First-principles data

the reaction cyclo[CH2CH2CH2CH2CH2]* → cyclo[CH2CH2CH2CH2CH]* + H* on Si-terminated Mo5Si3(110) by harmonic transition-state theory on RPBE//rev-vdW-DF2 (remark: the reactant is unbound in this method, so this means little) => lg(k_fwd/s⁻¹) at 200 °C -2.7, lg(k_fwd/s⁻¹) at 300 °C -0.2, lg(k_fwd/s⁻¹) at 400 °C 1.5
Hf0.5Zr0.5O2:N in the monoclinic P21/c phase, N on 3.12% of the anion sublattice, compensating V_O on 1.56% of sites, coherent with the (111) plane of the polar phase at 0% biaxial strain, in its own most stable orientation, one SQS supercell (Hf16Zr16O61N2) by r2SCAN (remark: not checked against measurements; the monoclinic phase is strongly distorted) => ΔE relative to the polar Pca2_1 film 21.5 meV per formula unit